Calculated properties

compound & space group & case & method & remark & result \\
\hline
Li4Hf2TaV & Pmm2 & 2/2 SL & GGA-PBEsol & - & density of states N(E) averaged over approximately E_F ± 0.4 eV 0.791 states/eV per atom \\
MoWGe2Si2 & Cmmm & 1/1 SL & GGA-PBE & - & density of states N(E) averaged over approximately E_F ± 0.4 eV 0.210 states/eV per atom \\
FeCo2Ni & P4/mmm & - & r²SCAN & - & density of states N(E) averaged over approximately E_F ± 0.4 eV 0.690 states/eV per atom; spin polarization ratio near the Fermi energy -65.95 %; maximum spin magnetic moment on a single atom 3.070 μB \\
LiAgF & P2/m & 1/1 SL & SCAN & - & density of states N(E) averaged over approximately E_F ± 0.4 eV 0.087 states/eV per atom \\
HfTiCN & P3m1 & - & vdW-DF-cx & - & density of states N(E) averaged over approximately E_F ± 0.4 eV 0.377 states/eV per atom \\
Ta2SnSiC4 & P3m1 & 2/2 SL & GGA-PBE & - & density of states N(E) averaged over approximately E_F ± 0.4 eV 0.319 states/eV per atom \\
MoGeSi & I4mm & - & PBE+SOC & - & density of states N(E) averaged over approximately E_F ± 0.4 eV 0.178 states/eV per atom \\
TaNbCN & P3m1 & 3/3 SL & GGA-PBEsol & - & density of states N(E) averaged over approximately E_F ± 0.4 eV 0.471 states/eV per atom \\
W2TiRuIr4 & Pmm2 & 1/1 SL & GGA-PBE & - & density of states N(E) averaged over approximately E_F ± 0.4 eV 0.689 states/eV per atom \\
FeCoNi & P3m1 & - & LDA & - & density of states N(E) averaged over approximately E_F ± 0.4 eV 1.297 states/eV per atom; spin polarization ratio near the Fermi energy -48.72 %; maximum spin magnetic moment on a single atom 2.471 μB \\
hcp Mg & P63/mmc & - & LDA & - & density of states N(E) averaged over approximately E_F ± 0.4 eV 0.413 states/eV per atom \\
silver subfluoride (Ag2F) & - & - & SCAN & - & density of states N(E) averaged over approximately E_F ± 0.4 eV 0.112 states/eV per atom \\
TaNbPSbS2 & Pm & 2/2 SL & revPBE & doubtful: the average over energy may be far from the value at the Fermi level itself, and can even change the other way & density of states N(E) averaged over approximately E_F ± 0.4 eV 0.379 states/eV per atom \\
Ti4AlGaC2 & P-3m1 & 2/2 SL & RPBE & - & density of states N(E) averaged over approximately E_F ± 0.4 eV 0.382 states/eV per atom \\
HfZrTi2Si2Ge2 & Pm & 1 + 1 superlattice & GGA-PBEsol & - & density of states N(E) averaged over approximately E_F ± 0.4 eV 0.382 states/eV per atom \\
YNiIr & Imma & 1 + 1 superlattice & rSCAN & - & density of states N(E) averaged over approximately E_F ± 0.4 eV 0.767 states/eV per atom \\